First-principles data

With r2SCAN+rVV10 on rev-vdW-DF2 geometries, we obtain for an ordered monolayer of the alkyne C12H5F17 (R-C≡CH → RCC* + ½ H2, R = 1H,1H,2H,2H-perfluorodecyl) on clean Ni(111) (molecules packed at 3.21 per nm², 1 to a cell) (remark: not checked against measurements; uncertain by about 0.2 μB) a change in the ferromagnetic slab's spin moment on coating of -1.4 μB per molecule.